Computed values

| formula | space group | theory | avg. NN distance at the Te site (3 neighbors) [Å] |
|---|---|---|---|
| IrSnTe4 | P2/m | r2SCAN+D3(BJ) | 2.814 |
| KAuCdTe2 | P2/c | r2SCAN | 2.800 |
| NbSn2Te6 | C2/m | r2SCAN+D3(BJ) | 2.916 |
| VMo2PtTe8 | P2/m | r2SCAN+rVV10 | 2.727 |
| HfSnTe4 | C2/m | r2SCAN+D3(BJ) | 2.924 |
| TiPtTe4 | P2/m | r2SCAN+D3(BJ) | 2.741 |
| ordered SnCd0.5Hg0.5Te2 | P2/m | r2SCAN | 3.096 |
| CaTe2O5 | C2/c | PBEsol | 1.925 |
| HfSn2PtTe8 | P2/m | r2SCAN+D3(BJ) | 2.876 |
| NbMn2Te6 | C2/m | rVV10 | 2.737 |
| As2TeSeBr2 | Pm | HSE06+D3 | 2.723 |
| MnGeTe4 | C2/m | r2SCAN+rVV10 | 2.774 |